Relaxed structures from a DFT study of TiCl3 adsorbed on Al-terminated Al3Ti(110) precovered with 10.7 C per nm²

They can include metastable forms and reference structures, such as a clean host or a free molecule. Learned potentials proposed many of the starting structures, and made any amorphous part.

A slab (Al66C15Cl3Ti19), relaxed in rev-vdW-DF2 with the first 48 atoms held:
103
Lattice="10.842 0 0 -2.7105 12.9145 0 0 0 25" pbc="T T F"
Al 1.355 2.152 6
Al 4.066 2.152 6
Al 6.776 2.152 6
Al 9.487 2.152 6
Al -1.355 6.457 6
Al 1.355 6.457 6
Al 4.066 6.457 6
Al 6.776 6.457 6
Al -1.355 10.762 6
Al 1.355 10.762 6
Al 4.066 10.762 6
Al 6.776 10.762 6
Al 0 0 7.355
Ti 2.711 0 7.355
Al 5.421 0 7.355
Ti 8.132 0 7.355
Ti 0 4.305 7.355
Al 2.71 4.305 7.355
Ti 5.421 4.305 7.355
Al 8.132 4.305 7.355
Al 0 8.61 7.355
Ti 2.711 8.61 7.355
Al 5.421 8.61 7.355
Ti 8.131 8.61 7.355
Al 1.355 2.152 8.71
Al 4.066 2.152 8.71
Al 6.776 2.152 8.71
Al 9.487 2.152 8.71
Al -1.355 6.457 8.71
Al 1.355 6.457 8.71
Al 4.066 6.457 8.71
Al 6.776 6.457 8.71
Al -1.355 10.762 8.71
Al 1.355 10.762 8.71
Al 4.066 10.762 8.71
Al 6.776 10.762 8.71
Ti 0 0 10.066
Al 2.711 0 10.066
Ti 5.421 0 10.066
Al 8.132 0 10.066
Al 0 4.305 10.066
Ti 2.71 4.305 10.066
Al 5.421 4.305 10.066
Ti 8.132 4.305 10.066
Ti 0 8.61 10.066
Al 2.711 8.61 10.066
Ti 5.421 8.61 10.066
Al 8.131 8.61 10.066
Al 6.681 2.115 11.282
Al 4.072 2.247 11.316
Al -1.416 10.686 11.311
Al 4.026 10.703 11.282
Al 1.278 10.754 11.272
Al 6.691 10.755 11.305
Al 1.435 2.13 11.491
Al 9.418 2.197 11.459
Al 1.336 6.447 11.479
Al 6.711 6.519 11.515
Al 4.021 6.585 11.518
C 9.434 4.36 11.596
Al 9.438 6.577 11.628
Al 4.612 0.002 12.647
Ti 5.686 4.184 12.731
Al -0.066 8.634 12.731
Ti 4.62 12.714 12.821
Al 7.357 12.848 12.788
C 3.098 1.33 12.901
Ti 0.176 4.094 12.938
Al 2.8 4.404 12.882
Al 5.335 8.644 12.928
Ti 2.761 9.059 12.913
Ti 8.188 8.958 12.951
Ti -0.838 12.625 12.959
C 8.709 1.319 13.22
Al 8.301 4.477 13.421
C 1.269 5.658 13.401
C -1.251 10.491 13.435
C 4.137 10.627 13.402
C 3.856 7.393 13.547
C 6.738 5.755 13.554
C -1.458 7.336 13.664
Al 7.099 2.158 13.971
C 4.291 4.093 14.146
C 5.835 0.653 14.201
Al 0.741 10.773 14.235
Al 1.772 2.055 14.265
Al 4.383 2.123 14.343
C 1.201 8.832 14.283
C 6.744 8.918 14.29
C 0.516 0.458 14.387
Al 4.881 5.953 14.396
Al 2.094 7.059 14.472
Al 5.944 10.712 14.462
Al 9.971 2.05 14.551
C 9.825 4.013 14.606
Al -0.349 5.883 14.746
Al 7.587 7.149 14.664
Al -2.389 11.417 14.9
Al 3.108 11.679 14.941
Ti -0.354 8.43 15.468
Cl 8.301 6.892 16.72
Cl -1.651 10.432 16.734
Cl 0.758 8.185 17.449

A slab (Al66C15Cl3Ti19), relaxed in rev-vdW-DF2 with the first 48 atoms held:
103
Lattice="10.842 0 0 -2.7105 12.9145 0 0 0 25" pbc="T T F"
Al 1.355 2.152 6
Al 4.066 2.152 6
Al 6.776 2.152 6
Al 9.487 2.152 6
Al -1.355 6.457 6
Al 1.355 6.457 6
Al 4.066 6.457 6
Al 6.776 6.457 6
Al -1.355 10.762 6
Al 1.355 10.762 6
Al 4.066 10.762 6
Al 6.776 10.762 6
Al 0 0 7.355
Ti 2.711 0 7.355
Al 5.421 0 7.355
Ti 8.132 0 7.355
Ti 0 4.305 7.355
Al 2.71 4.305 7.355
Ti 5.421 4.305 7.355
Al 8.132 4.305 7.355
Al 0 8.61 7.355
Ti 2.711 8.61 7.355
Al 5.421 8.61 7.355
Ti 8.131 8.61 7.355
Al 1.355 2.152 8.71
Al 4.066 2.152 8.71
Al 6.776 2.152 8.71
Al 9.487 2.152 8.71
Al -1.355 6.457 8.71
Al 1.355 6.457 8.71
Al 4.066 6.457 8.71
Al 6.776 6.457 8.71
Al -1.355 10.762 8.71
Al 1.355 10.762 8.71
Al 4.066 10.762 8.71
Al 6.776 10.762 8.71
Ti 0 0 10.066
Al 2.711 0 10.066
Ti 5.421 0 10.066
Al 8.132 0 10.066
Al 0 4.305 10.066
Ti 2.71 4.305 10.066
Al 5.421 4.305 10.066
Ti 8.132 4.305 10.066
Ti 0 8.61 10.066
Al 2.711 8.61 10.066
Ti 5.421 8.61 10.066
Al 8.131 8.61 10.066
Al 4.104 2.255 11.32
Al 6.635 10.741 11.269
Al -1.432 10.759 11.322
Al 6.661 6.494 11.37
Al 1.252 10.767 11.38
Al 3.993 10.779 11.418
Al 9.524 1.931 11.538
Al 1.477 2.027 11.492
Al 6.72 2.09 11.497
C 9.498 4.163 11.511
Al 1.286 6.392 11.514
Al 9.356 6.49 11.456
Al 4.005 6.603 11.665
Al 4.805 0.058 12.586
Ti 5.515 4.304 12.746
Ti 8.052 8.896 12.808
C 3.146 1.281 12.868
Al 8.104 3.972 12.933
Al 2.657 4.368 12.902
Al -0.175 8.511 12.855
Al 7.818 12.453 12.858
Ti 5.113 12.758 12.885
Ti 0.029 3.903 13.001
Al 5.186 8.688 13.127
Ti 2.544 9.228 13.21
C 9.183 7.21 13.331
C -1.542 10.485 13.346
C 1.375 11.235 13.444
Ti -0.437 12.355 13.377
C 1.117 5.553 13.511
C 4.404 10.639 13.553
C 3.822 7.35 13.709
C 6.796 5.399 13.93
Al 1.727 2.016 14.14
C 5.891 0.638 14.245
Al 4.528 2.13 14.153
C 4.13 4.049 14.183
C 6.753 8.765 14.298
Al 9.843 1.696 14.356
Al -0.633 5.955 14.43
Al 2.06 6.951 14.445
C 0.631 0.426 14.499
C 9.42 3.967 14.501
C 1.043 8.577 14.47
Al 6.285 10.657 14.487
Al 7.645 7.1 14.593
Al 3.007 11.632 14.554
Al 4.805 5.88 14.684
Al 7.308 1.8 14.817
Al 0.175 10.261 14.845
Al -2.2 11.5 15.33
Ti 7.638 4.371 15.45
Cl 9.073 6.574 16.48
Cl 5.624 5.917 16.765
Cl 7.075 2.598 17.046

A slab (Al66C15Ti18), relaxed in rev-vdW-DF2 with the first 48 atoms held:
99
Lattice="10.842 0 0 -2.7105 12.9145 0 0 0 25" pbc="T T F"
Al 1.355 2.152 6
Al 4.066 2.152 6
Al 6.776 2.152 6
Al 9.487 2.152 6
Al -1.355 6.457 6
Al 1.355 6.457 6
Al 4.066 6.457 6
Al 6.776 6.457 6
Al -1.355 10.762 6
Al 1.355 10.762 6
Al 4.066 10.762 6
Al 6.776 10.762 6
Al 0 0 7.355
Ti 2.711 0 7.355
Al 5.421 0 7.355
Ti 8.132 0 7.355
Ti 0 4.305 7.355
Al 2.71 4.305 7.355
Ti 5.421 4.305 7.355
Al 8.132 4.305 7.355
Al 0 8.61 7.355
Ti 2.711 8.61 7.355
Al 5.421 8.61 7.355
Ti 8.131 8.61 7.355
Al 1.355 2.152 8.71
Al 4.066 2.152 8.71
Al 6.776 2.152 8.71
Al 9.487 2.152 8.71
Al -1.355 6.457 8.71
Al 1.355 6.457 8.71
Al 4.066 6.457 8.71
Al 6.776 6.457 8.71
Al -1.355 10.762 8.71
Al 1.355 10.762 8.71
Al 4.066 10.762 8.71
Al 6.776 10.762 8.71
Ti 0 0 10.066
Al 2.711 0 10.066
Ti 5.421 0 10.066
Al 8.132 0 10.066
Al 0 4.305 10.066
Ti 2.71 4.305 10.066
Al 5.421 4.305 10.066
Ti 8.132 4.305 10.066
Ti 0 8.61 10.066
Al 2.711 8.61 10.066
Ti 5.421 8.61 10.066
Al 8.131 8.61 10.066
Al 4.101 2.213 11.326
Al -1.385 10.642 11.305
Al 1.275 10.725 11.26
Al 4.028 10.667 11.304
Al 6.699 10.736 11.264
Al 6.812 2.137 11.392
Al 9.529 2.219 11.38
Al 6.669 6.496 11.444
Al 1.457 2.181 11.457
C 9.447 4.361 11.545
Al 1.304 6.47 11.505
Al 3.981 6.56 11.502
Al 9.408 6.571 11.54
Ti 5.531 4.182 12.711
Al 7.127 12.85 12.71
Al 1.711 12.853 12.664
C 2.978 1.331 12.901
C 8.433 1.392 12.939
Ti 0.129 4.126 12.92
Al 5.299 8.56 12.896
Ti 2.715 9.03 12.942
Ti 8.129 8.998 12.929
Ti -1.048 12.658 12.883
Ti 4.39 12.689 12.879
Al 2.733 4.463 12.979
Al -0.129 8.55 12.955
Al 8.189 4.429 13.232
C 6.646 5.71 13.388
C 1.194 5.72 13.489
C 3.829 7.33 13.509
C 9.242 7.276 13.527
C -1.348 10.562 13.482
C 4.05 10.622 13.476
Al 6.971 2.155 14.11
C 5.685 0.634 14.23
Al 1.588 2.094 14.182
C 4.245 4.093 14.233
C 0.275 0.57 14.272
Al 4.255 2.126 14.312
C 1.28 8.874 14.298
C 6.688 8.875 14.268
Al 9.714 2.097 14.413
Al 0.523 10.674 14.373
Al 5.912 10.669 14.383
C 9.675 4.072 14.501
Al 4.89 5.961 14.503
Al 2.096 7.097 14.528
Al 7.476 7.078 14.524
Al -0.538 5.969 14.607
Al 2.858 11.635 14.917
Al 8.283 11.553 14.917
